Simulation summary

Crystal & Case & Method & Shortest adsorbate-to-substrate C–Al bond distance [Å] & Shortest adsorbate-to-substrate O–Al bond distance [Å] & Largest Al-C bond length inside the adsorbate [Å] & Longest C-C bond length in the adsorbate [Å] & Al–O bond length in the adsorbate [Å] & C–O bond length in the adsorbate [Å] \\
\hline
Al(acac)(CH$_3$) adsorbed on Al-terminated NiAl(100) & acac: acetylacetonate & rev-vdW-DF2 & 2.07 & 1.83 & 2.48 & 1.52 & 1.85 & 1.60 \\